DFT results

Task: estimate the r²SCAN, against HSE06's band edges result for interstitial hydrogen in rhombohedral barium tin telluride Ba₃Sn₂Te₆ (R3̄c).
Answer: formation energy of H_i⁺ at the VBM 0.56 eV

Task: estimate the r2SCAN result for Zr7C6 (C2/m).
Answer: formation energy per atom -0.98 eV atom⁻¹

Task: estimate the HSE06 result for monoclinic Ge₃Te₂O₁₂ (P2₁/c).
Answer: computed electronic band gap 4.06 eV

Task: estimate the r2SCAN result for the (201) surface of Hf2TaGe2 (P4/mbm).
Answer: surface energy 2.04 J/m^2